[GGA-PBEsol] CoGe (space group Pm-3m): DOS near EF (about ±0.2 eV) = 0.791 states/eV per atom, spin polarization P close to the Fermi level = -48.08 %, largest local magnetic moment (spin contribution) = 0.696 μ_B
[HSE03] GeSi2N4 (space group R3m), +3% strain applied along the [0001] axis: calculated electronic band gap = 3.33 eV
[PET-OMat-S+D3(BJ) (machine-learned potential)] vacancy-ordered double perovskite Rb2SnBr6 (space group Fm-3m), +1.5% biaxial strain in the (110) plane: E(ε) − E(0) = 1.243 meV per atom, average in-plane stress (tensile positive) = 0.373 GPa
[GGA-PBE] RuCoAl2 (space group P4/mmm): unit cell dimension a = 2.943 Å, unit-cell edge length c = 5.845 Å, ρ = 7.020 g/cm3, ⟨dNN⟩ = 2.530 Å
[GGA-PBE] V12AlSn3 (space group Pmmm), at 20 gigapascals: DOS near EF (about ±0.4 eV) = 1.185 states/eV per atom
[LDA] B2NP (space group P-6m2): K0 = 95 GPa
[GGA-PBEsol] ordered Sn0.2Si0.8 (space group R3m), constrained to the GeSi4 lattice: DOS near EF (about ±0.2 eV) = 0.105 states/eV per atom
[GGA-PBE] InTe, sheet, +1% biaxial strain in its plane: IP = 5.38 eV
[Stillinger-Weber (force field)] CdZnTe2 (space group P3m1): Hill-averaged shear modulus GH = 20.41 GPa, Hill Young's modulus EH = 53.69 GPa, elastic stiffness c11 = 83.26 GPa, elastic stiffness c12 = 37.08 GPa, elastic stiffness c13 = 30.83 GPa, elastic stiffness c33 = 73.91 GPa
[LAK] Gd2SbO2 (space group I4/mmm): DOS near EF (about ±0.2 eV) = 0.135 states/eV per atom, spin polarization P close to the Fermi level = -1.63 %, largest local magnetic moment (spin contribution) = 6.710 μ_B
[r²SCAN] Sc2GaAlO6 (space group Cm), -2% uniaxial strain along [010]: maximum first-shell bond length around scandium = 2.233 Å, strain averaged over the two transverse directions = 0.417 %
[HSE06@PBE] AlBAs2, 2D slab: calculated electronic band gap = 2.19 eV
[TPSS] ZrSiO4 (zirconium silicate) (space group I41md) (remark: doubtful: it includes the strain energy of another functional's geometry): formation energy per atom = -2.92 eV per atom; vs experiment: ZrSiO4 (phase not stated): formation enthalpy = -484 kcal/mol, or -3.5 eV/atom (298 K)
[GGA-PBE] CaFe2S4 (space group I41/amd), at 9 gigapascals: cell volume per atom = 15.6 Å^3/atom
[GGA-PBEsol] Pd2RuNiGe2 (space group P-6m2): cell volume per atom = 13.7 Å^3/atom
[r²SCAN+D3(BJ)] H2SeO3 (space group P1), at 4 gigapascals: unit cell dimension a = 4.042 Å, unit-cell edge length b = 5.030 Å, unit-cell edge length c = 5.653 Å, ρ = 3.845 g/cm3, ⟨dNN⟩ = 1.206 Å, d_min(O–first shell) = 0.993 Å; vs experiment: H2SeO3 (P212121) at ambient pressure: density = 3.004 g/cm³ (given as specific gravity)